Simulation summary

MoBO3 (R-3c) (start: HSE06) was studied in spin-polarised G0W0@HSE06 (with r2SCAN+U's spin-orbit coupling added), where its QP band gap Eg (G0W0/HSE06, with SOC) equals 3.96 eV, its conduction band edge spin splitting (HSE06+G0W0 with SOC) equals 0.00 eV and its energy of the lowest unoccupied d state above the CBM (G0W0 on HSE06, with SOC) equals 0.00 eV.
Within spin-polarised G0W0@HSE06 (with r2SCAN+U's spin-orbit coupling added), Zn2MnO3 (Cc) (start: HSE06) is found to have a QP band gap Eg (G0W0/HSE06, with SOC) of 2.86 eV, a conduction band edge spin splitting (HSE06+G0W0 with SOC) of 0.00 eV and an energy of the lowest unoccupied d state above the CBM (G0W0 on HSE06, with SOC) of 4.38 eV.